Calculated properties

freestanding 2H-phase WSe2 monolayer with one Se atom replaced by N under 2% in-plane biaxial tension by rev-vdW-DF2 (remark: a lower bound, as the guest's own compounds aren't counted; not checked against measurements) -> ΔEf, neutral charge state, W-rich, N supplied by N2 gas 0.48 eV, ΔEf, neutral charge state, Se-rich, N supplied by N2 gas 1.21 eV
freestanding 2H-phase MoS2 monolayer with one Mo atom replaced by Nb under 4% in-plane biaxial tension by rev-vdW-DF2 (remark: not checked against measurements) -> formation energy in the neutral charge state with bulk bcc Nb and bcc Mo as references -0.84 eV
Cl on S's site in free-standing monolayer 2H-WS2 by rev-vdW-DF2 (remark: a lower bound, as the guest's own compounds aren't counted; not checked against measurements) -> ΔEf, neutral charge state, W-rich, Cl supplied by Cl2 gas 0.30 eV, ΔEf, neutral charge state, S-rich, Cl supplied by Cl2 gas 1.55 eV